BaGaSn2 [P2_1/m, No. 11] by DFT (r2SCAN) => shear modulus G 16.4 GPa, Young's modulus E 43.4 GPa, negative ratio of transverse to axial strain 0.32, mass density 6.06 g/cm³, modulus of hydrostatic compression 39.9 GPa, universal anisotropy 2.0
LaO8Sr3Ti2 [P1, No. 1] by r2SCAN+U => C11 190 GPa, C12 80.3 GPa, C13 103 GPa, C22 199 GPa, C23 100 GPa, C33 236 GPa
Ba2O6PuSb [C2/m, No. 12] by r2SCAN+U => computed minimum direct band gap 1.96 eV, bandgap calculated with spin–orbit coupling (SOC) 1.63 eV
Fe5Ni6Rh [Cmmm] by DFT (r2SCAN) => mean Bader charge on iron atoms 0.39 e, mean Bader charge on nickel atoms -0.24 e, mean Bader charge on rhodium atoms -0.51 e